Computed values

compound & case & theory & remark & quadrupole coupling C_Q of ¹⁷O [MHz] \\
\hline
amorphous InGaZnO4 (cooled at 270 K/ps) & O atom (bonded to 1 In, 1 Ga and 1 Zn; 3.36 Å from the defect) at interstitial H (charge -1; as a hydroxyl; nearest metals Zn at 2.1 Å, Ga at 2.3 Å, Ga at 2.5 Å, In at 2.9 Å and In at 3.2 Å) & HSE06 on r2SCAN geometries & such values missed their lab check; a learned potential made the glass; metals trap two of the electrons, and in HSE06 such forms are almost never as stable as charge +1; includes a lasting rearrangement of the glass & 4.06 \\